Simulation summary

Sn3Cr2Sr [#18] | DFT-PBE | theoretical E_CBM − E_VBM over the mesh k-points only (may exceed the true Eg, taken as 0 if below 0.1 eV): 0.00 eV
InGa3N2Sb2 [R3m] | PET-MAD-S 1.6 (machine-learned potential) | elastic stiffness c44: 27.74 GPa | Poisson's ratio (Voigt–Reuss–Hill average): 0.359 | longitudinal wave velocity of the polycrystalline aggregate: 4.103 km s⁻¹ | polycrystalline shear wave velocity: 1.927 km s⁻¹ | Debye temperature derived from elastic moduli: 236.0 K
HgSiNP [P3m1], +1.5% uniaxial strain along [11-20] | DFT-PBE | lowest q = 0 optical phonon frequency ν_opt (minus sign if imaginary): 61.65 1/cm
TaPb2ScO6 [#25], under uniaxial strain of +1% in the [001] direction | DFT-PBE | unit cell dimension a: 4.037 Å | length of lattice vector b: 8.176 Å | unit-cell parameter c: 4.323 Å | D_calc: 8.570 g cm⁻³ | average nearest-neighbor distance ⟨dNN⟩: 2.058 Å | shortest Sc–X distance (X in the first shell): 2.006 Å
Fe7Co4Pd3 [P4/mmm] | DFT-PBE | D_calc: 8.927 g cm⁻³ | average nearest-neighbor distance ⟨dNN⟩: 2.534 Å | unit cell dimension a: 2.778 Å | unit-cell parameter c: 22.79 Å | mean distance d_avg of the 12 nearest atoms from the Pd site: 2.719 Å
Au6AgRbS4 [#8], under uniaxial strain of +2% in the [010] direction | HSE06@PBE | theoretical band-gap energy: 1.6 eV
rocksalt KF | HSEsol+SOC | theoretical band-gap energy: 8.2 eV [lab value: band gap 11.0 eV (NaCl structure, approximate value)]
NbCrPrO6 [#5] | PBE+U | unit cell dimension a: 11.20 Å | length of lattice vector b: 8.834 Å | unit-cell parameter c: 5.262 Å | β angle of the conventional unit cell: 115.3 deg
AuI, two-dimensional (2D) nanosheet | DFT-PBE (remark: doubtful) | average nearest-neighbor distance ⟨dNN⟩: 2.651 Å | unit cell dimension a: 5.989 Å | length of lattice vector b: 6.791 Å | mean distance d_avg of the 2 nearest atoms from the I site: 2.651 Å
NbTaO4 [#65] | DFT-r2SCAN (remark: doubtful: it includes the strain energy of another functional's geometry) | enthalpy of formation: -2.7 eV atom⁻¹
Hf2ZrTiO8 [I-4], +2.4% biaxial strain in the (100) plane, other dimensions held | DFT-HSE06 | theoretical Eg (direct): 5.260 eV
TaZrBa2O6 [#123] | r2SCAN+rVV10 (remark: doubtful: it includes the strain energy of another functional's geometry) | enthalpy of formation: -3.5 eV atom⁻¹